First-principles data

At the r2SCAN+D3(BJ) level, a neutral native Te interstitial (Te$_{\mathrm{i}}$) in triclinic TeBr$_4$ (No. 2) (calculated in a cell of 30 atoms) shows a calculated maximum gap around the Fermi energy of 1.372 eV and a calculated HOMO-LUMO gap of 1.372 eV.